{"formula": "reactant complex of the gas-phase ligand exchange Ru(C2H5)Cp(CO)2 + AlH3 → RuHCp(CO)2 + AlH2(C2H5)", "case": "in the singlet electronic state", "xc": "PW6B95-D3(BJ)//ωB97X-D3(BJ)", "remark": "not checked against measurements", "ΔH(298 K) relative to separated reactants [kJ/mol]": -38.0}
{"formula": "aqueous [MoCl4(H2O)2] complex", "case": "distorted octahedral, triplet", "xc": "ωB97M-V/SMD//B3LYP-D4 with no outer waters", "HOMO level [eV]": -9.296, "lowest virtual orbital energy εL (possibly a diffuse state) [eV]": -2.220, "solvation free energy (continuum model) [kJ/mol]": -103.8, "μ [D]": 12.79}
{"formula": "Si", "case": "F(i)-Au(Si), charge 0, C1 symmetry, atom: the defect's F, with 1 Si as neighbours", "xc": "r2SCAN", "remark": "the ground state's spin is unsure; further local modes may be missing", "on-site force constant along the stiffest axis (all other atoms fixed) [eV/Å²]": 31.8, "middle eigenvalue of the on-site force-constant matrix with all other atoms held fixed [eV/Å²]": 0.94, "on-site IFC (softest axis, other atoms fixed) [eV/Å²]": 0.68}
{"formula": "adsorbate-free Ru (0001) facet", "case": "C atom (bonded to 3 H and Hf; one of 2 alike) of intact adsorbed HfCp2Me2, surface coverage 0.99 nm⁻²", "xc": "r²SCAN ΔSCF on r²SCAN+rVV10 geometries", "remark": "not checked against measurements; at best metastable, as a reacted form is lower", "initial-state part of the C 1s shift (relative to C bonded to 3 H and Hf in gaseous HfCp2Me2, after adding the adsorbate-free surface's work function) [eV]": 1.54}
{"formula": "gas-phase dissociative ionization e⁻ + Si(OMe)(OEt) → Si(OEt)⁺ + OCH3 + 2 e⁻", "xc": "r²SCAN-D4//ωB97X-D3(BJ)", "remark": "not checked against measurements", "thermochemical threshold at 0 K [eV]": 10.75}
{"formula": "cyclo[CCHCH(O)CHCH] adsorbed on W(110)", "xc": "r²SCAN+rVV10//rev-vdW-DF2", "remark": "the same calculation in rev-vdW-DF2 missed its lab check; some starts fell apart, so it may be short-lived", "reaction energy to form it from the gases H2O, CH4 and H2 [eV]": 4.17}
{"formula": "missing O atom with H added, near the boundary of amorphous Al2O3 on amorphous InGaZnO4", "case": "1.2 angstroms inside the Al2O3 (amorphous) from interface 1", "xc": "HISS", "remark": "one site in one model; a metastable level in HSE06; the passivant doesn't stay bonded at the defect; includes a wider rearrangement of the stack; the same calculation in HSE06 missed its lab check", "+2/+1 trap level above the valence band edge of amorphous InGaZnO4 [eV]": 2.49}
{"formula": "m-HfO2", "case": "Sn(Hf)-Si(Hf), charge 0, atom: Sn with 6 O at 2.00 to 2.12 Å, part of the defect", "xc": "HSE06 ΔSCF on r²SCAN geometries", "remark": "such values missed their lab check, which had only other elements", "Sn 3d core-level binding energy shift relative to substitutional Sn on the Hf site in charge state 0 [eV]": 0.05}
{"formula": "4H-SiC(0001), with one H on each top Si atom, after replacing 6.1 H per nm² by F", "case": "0.98 nm² slab cell", "xc": "RPBE//r²SCAN+rVV10", "remark": "on the hexagonally stacked one of this polytype's two terraces; r2SCAN+rVV10 missed its lab check on level shifts", "vacuum level shift relative to the unmodified surface, referenced to the electrostatic potential deep in the slab [eV]": 1.08}
{"formula": "gas-phase dissociative electron attachment e⁻ + AlCl(NMe2) → AlCl⁻ + NMe2", "xc": "r²SCAN-D4//ωB97X-D3(BJ)", "remark": "not checked against measurements", "thermochemical threshold at 0 K [eV]": 1.69}
{"formula": "OH-terminated amorphous SiO2 (4.1 OH nm⁻²)", "case": "reaction MeSO3H → O3SMe* + H* (by O-H scission, opening one of the surface's Si-O bonds; MeSO3H = methanesulfonic acid), at a gas pressure of 10 Pa, in a 1.45 nm² simulation cell", "xc": "transition-state theory on r²SCAN+rVV10", "remark": "this method missed its lab check on sticking probabilities; a lower path may exist; one patch of a glass that a learned potential made; the product can fall back, so it assumes a further step that takes 1 s; the slab has a lower form; with estimated vibrations", "log10 of the site-normalized net reaction rate in s⁻¹ at 150 °C, with competing channels neglected": -3.7, "log10 of the site-normalized net reaction rate in s⁻¹ at 250 °C, with competing channels neglected": -5.0, "log10 of the site-normalized net reaction rate in s⁻¹ at 350 °C, with competing channels neglected": -6.8, "log10 of the site-normalized net reaction rate in s⁻¹ at 450 °C, with competing channels neglected": -8.1}
{"formula": "am-In2O3", "case": "O atom (bonded to 3 In at 2.07 to 2.13 Å) (the lower in coupling of 2 such), quenched structure 2, no defects", "xc": "r²SCAN with semicore states", "remark": "such values missed their lab check; a learned potential made the glass", "¹⁷O quadrupolar coupling constant C_Q [MHz]": 4.72}
{"formula": "the gas-phase dissociative ionization e⁻ + Rh(allyl)3 → Rh(allyl)2⁺ + allyl + 2 e⁻", "xc": "r²SCAN-D4//ωB97X-D3(BJ)", "remark": "not checked against measurements", "thermochemical threshold at 0 K [eV]": 8.24}
{"formula": "elementary step Ir(CH2CHCH2)2* + * → Ir(CH2CHCH2)(CH2CCH2)* + H* on Ir(111)", "xc": "r²SCAN+rVV10//rev-vdW-DF2", "remark": "this method puts whole depositions too far uphill", "surface reaction energy ΔE, each adsorbate in its own cell [eV]": -0.35}
{"formula": "aqueous Ge-Si scission with HF2⁻ as the etching species (Ge(OH)2F-SiH3 cluster for SiGe)", "case": "3 additional explicit water molecules, 1 M etchant, associative mechanism", "xc": "ωB97M-V/SMD//B3LYP-D4", "remark": "this method missed its lab check; B3LYP-D4 and ωB97M-V disagree, so the saddle may be misplaced; ωB97M-V's barriers for Ge and SiGe are far above those from measured etch rates", "ΔG‡ component at 25 °C from the electronic energy in vacuum [kJ/mol]": 22.9, "continuum solvation component of the Gibbs free energy barrier at 25 °C [kJ/mol]": 66.8, "vibrational zero-point term in the activation Gibbs energy at T = 25 °C [kJ/mol]": 8.5, "ΔH_therm contribution to ΔG‡(25 °C) [kJ/mol]": -0.7, "−TΔS‡ at 25 °C [kJ/mol]": 54.7}
{"formula": "star-C4 adsorbed on Ni/Si-terminated NiSi(111)", "case": "star-C4: three bare carbon atoms around a fourth", "xc": "r²SCAN+rVV10//rev-vdW-DF2", "remark": "the same calculation in rev-vdW-DF2 missed its lab check; the surface itself rearranges", "formation energy referenced to gas-phase CH4 and H2 [eV]": 8.66}